First-principles data

a Sc5AlN6(100) slab [C2/m] (4.7-Å-thick slab) was studied in SevenNet-0 (machine-learned potential), where its γ_surf equals 2.53 J/m².